HSE06 run on MgZnSe₂ (P4̄m2, #115), Mo(Zn) center, ordered alloy finished: ZPL position for hole capture by a center of charge 0 = 1.64 eV, relaxation energy for hole capture in charge state 0 = 0.42 eV, ⟨ħω⟩ (h⁺ capture, initial q = 0) = 26 meV, Huang–Rhys factor S (lower bound, hole capture, q = 0) = 15.9, classical barrier ΔEb for non-radiative hole capture in the 0 charge state = 0.89 eV, emission peak energy for radiative hole capture in charge state 0 = 1.22 eV